Computed values

RPBE on rescaled r2SCAN geometries run on Cu (Fm-3m, No. 225), substitutional Al-Si pair (both on Cu sites), 108-site supercell, 3.61 Å apart, on lattice sites 3.57 Å apart, sharing 4 host neighbours (remark: the same calculation in r2SCAN missed its lab check on indium's pairs in Cu and Ag; may not be converged with the k-mesh) finished: binding energy E_b (positive values indicate an attractive interaction) = 0.000 eV